Task: estimate the r2SCAN with a full core hole result for an O atom (neighbours Zn at 1.92 Å (which has 4 O), Zn at 1.95 Å (3 O), Zn at 1.98 Å (4 O), Zn at 2.05 Å (4 O); 2.71 Å from the defect) at an O vacancy (charge 0; the missing O was bonded to 1 In and 3 Zn; nearest metals Zn at 1.5 Å, Zn at 1.5 Å, In at 2.1 Å, Zn at 2.5 Å and Zn at 3.0 Å) in In-Zn-O in the amorphous phase (In:Zn at. ratio 1:3) (remark: such values missed their lab check; a learned potential made the glass; it may ionize in a larger cell).
Answer: shift of the onset of the O K-edge absorption (relative to the same atom without the defect) -0.64 eV and shift of the centroid of the O K-edge absorption (relative to the same atom without the defect) -0.23 eV

Q: What does r2SCAN+rVV10 give for P42/nmc tetragonal Hf0.5Zr0.5O2 containing 6.25% magnesium and 6.25% tungsten on the metal sites (stress-free, one quasi-random Hf14Zr14Mg2W2O64 cell) (remark: this method missed its lab check; the tetragonal cell is distorted, and is tetragonal only on average)?
A: The mean static permittivity (at fixed strain) is 42.3, the lowest principal static permittivity (at fixed strain) is 19.1, the middle principal static permittivity (at fixed strain) is 47.1 and the highest principal static permittivity (at fixed strain) is 60.7.